Calculated properties

| Formula | Space group | Theory | Result |
|---|---|---|---|
| TiFe2Co3 | Cmmm, #65 | r2SCAN with spin–orbit coupling | Ti orbital moment for magnetization along the b axis -0.017 μ_B; Ti orbital magnetic moment (spin quantization axis along a) -0.016 μ_B |
| MnRh4In3 | P4/mmm | r2SCAN with spin–orbit coupling | Mn orbital moment for magnetization along the c axis 0.020 μ_B; Rh orbital moment for magnetization along the c axis 0.004 μ_B; Mn orbital magnetic moment (spin quantization axis along a) 0.019 μ_B |
| CaMnO3 (calcium manganite) | P6322, #182 | r2SCAN with spin–orbit coupling | Mn orbital moment for magnetization along the c axis -0.011 μ_B; Mn orbital magnetic moment (spin quantization axis along a) -0.012 μ_B |
| FeON | I4/mmm, #139 | r2SCAN with spin–orbit coupling | Fe orbital moment for magnetization along the b axis 0.031 μ_B; Fe orbital moment for magnetization along [1 0 0.02] 0.033 μ_B |
| LaFeNi | Imma, #74 | r2SCAN with spin–orbit coupling | orbital magnetic moment of lanthanum with spins along [023] 0.002 μ_B; orbital magnetic moment of nickel with spins along [023] 0.035 μ_B; orbital magnetic moment of iron with spins along [023] 0.050 μ_B; La orbital moment for magnetization along [0 1 −0.36] -0.007 μ_B; Ni orbital moment for magnetization along [0 1 −0.36] 0.039 μ_B; Fe orbital moment for magnetization along [0 1 −0.36] 0.051 μ_B |
| AcFePoO6 | P-31c, #163 | r2SCAN with spin–orbit coupling | Fe orbital moment for magnetization along [0.20 0 1] 0.013 μ_B; Fe orbital moment for magnetization along [1 0 −0.05] 0.013 μ_B |
| Pd2MnAl | P4/mmm, #123 | r2SCAN with spin–orbit coupling | Mn orbital moment for magnetization along the c axis 0.010 μ_B; Mn orbital magnetic moment (spin quantization axis along a) 0.012 μ_B |
| MnPd2Cu5 | Pbam, #55 | r2SCAN with spin–orbit coupling | Mn orbital magnetic moment (spin quantization axis along a) 0.013 μ_B; Mn orbital moment for magnetization along the c axis 0.011 μ_B |
| Cs2EuBr4 | I4/mmm, #139 | r2SCAN with spin–orbit coupling | Eu orbital moment for magnetization along the c axis -0.002 μ_B; Eu orbital magnetic moment (spin quantization axis along a) 0.000 μ_B |
| FeV2Se4 | Cm, #8 | r2SCAN with spin–orbit coupling | Fe orbital moment for magnetization along [0.16 0 1] 0.067 μ_B; Fe orbital moment for magnetization along the b axis 0.070 μ_B |
| MoFePt6 | P4/mmm, #123 | r2SCAN with spin–orbit coupling | Mo orbital moment for magnetization along the b axis 0.015 μ_B; Fe orbital moment for magnetization along the b axis 0.078 μ_B; Mo orbital magnetic moment (spin quantization axis along a) 0.008 μ_B; Fe orbital magnetic moment (spin quantization axis along a) 0.063 μ_B |
| MnCo2 | P-3m1, #164 | r2SCAN with spin–orbit coupling | Mn orbital moment for magnetization along the c axis 0.021 μ_B; Mn orbital magnetic moment (spin quantization axis along a) 0.015 μ_B |
| CrRh2Zn | Fm-3m | r2SCAN with spin–orbit coupling | Cr orbital moment for magnetization along the c axis -0.003 μ_B; Cr orbital magnetic moment (spin quantization axis along a) -0.002 μ_B |
| Co5Pt4 | I4/mmm, #139 | r2SCAN with spin–orbit coupling | Pt orbital moment for magnetization along the c axis 0.077 μ_B; Pt orbital magnetic moment (spin quantization axis along a) 0.083 μ_B |
| Ti2CoIr2AuAl2 | P-4m2, #115 | r2SCAN with spin–orbit coupling | Ti orbital moment for magnetization along the c axis 0.015 μ_B; Co orbital moment for magnetization along the c axis 0.026 μ_B; Ti orbital magnetic moment (spin quantization axis along a) 0.017 μ_B; Co orbital magnetic moment (spin quantization axis along a) 0.031 μ_B |
| HfTi2Sn | P4/mmm | r2SCAN with spin–orbit coupling | Ti orbital moment for magnetization along the c axis -0.031 μ_B; Ti orbital magnetic moment (spin quantization axis along a) -0.051 μ_B |
| CaMn2P2 | P-3m1 | r2SCAN with spin–orbit coupling | Mn orbital magnetic moment (spin quantization axis along a) 0.007 μ_B; Mn orbital moment for magnetization along [0.50 1 −0.30] 0.007 μ_B |
| NiRh6Pt | C2/m | r2SCAN with spin–orbit coupling | Ni orbital moment for magnetization along [1 0 0.44] 0.066 μ_B |
| CrFeRh2 | Pmmm, #47 | r2SCAN with spin–orbit coupling | Fe orbital magnetic moment (spin quantization axis along a) 0.054 μ_B; Cr orbital moment for magnetization along the c axis 0.019 μ_B; Fe orbital moment for magnetization along the c axis 0.053 μ_B |
| CaVRh2 | P4/mmm | r2SCAN with spin–orbit coupling | Ca orbital moment for magnetization along the c axis 0.000 μ_B; V orbital moment for magnetization along the c axis -0.020 μ_B; Ca orbital magnetic moment (spin quantization axis along a) -0.002 μ_B; V orbital magnetic moment (spin quantization axis along a) 0.015 μ_B |
| YMn6Ge6 | P6/mmm, #191 | r2SCAN with spin–orbit coupling | Mn orbital moment for magnetization along the c axis 0.022 μ_B; Mn orbital magnetic moment (spin quantization axis along a) 0.018 μ_B |
| MnNi3 | I4/mmm, #139 | r2SCAN with spin–orbit coupling | Mn orbital moment for magnetization along the c axis 0.012 μ_B; Mn orbital magnetic moment (spin quantization axis along a) 0.014 μ_B |
| V12CrGa3 | Pmmm, #47 | r2SCAN with spin–orbit coupling | Cr orbital moment for magnetization along the b axis -0.014 μ_B |
| K3Mn2F7 | I4/mmm | r2SCAN with spin–orbit coupling | Mn orbital moment for magnetization along the c axis 0.002 μ_B; orbital magnetic moment of manganese with spins along [1 −1 0] 0.002 μ_B |